Calculated properties

[r²SCAN] Cu1 Ni1 Zn2 [#65]: ratio of absorption cross-section to particle volume for a small sphere suspended in water at wavelengths of 400 to 700 nm = 20 μm²/μm³, ratio of absorption cross-section to particle volume for a small sphere suspended in water at wavelengths of 700 to 1350 nm = 4.3 μm²/μm³
[r²SCAN] Co1 Ni2 Se4 [#12]: largest local spin moment inside an integration sphere = 1.05 Bohr magnetons